First-principles data

YB6 in Pm-3m, no. 221, under biaxial strain of +4.5% in the (001) plane by GGA-PBEsol -> electronic DOS in a window of about ±0.2 eV centered on the Fermi energy 0.133 states/eV per atom, total energy per atom referenced to zero strain 54.57 meV per atom, mean in-plane stress σ∥ (positive = tensile) 18.33 GPa
CuAu3 in Pm-3m by GGA-PBEsol (remark: without LO-TO splitting) -> highest phonon wavenumber at q = 0 (without LO–TO splitting) 169 cm^-1
In2AlNAs2 in I-4m2, no. 119 by GGA-PBEsol (remark: without LO-TO splitting) -> highest phonon wavenumber at q = 0 (without LO–TO splitting) 419 cm^-1
WCu in P4/nmm, no. 129 by LDA -> V/N 13.5 Å^3/atom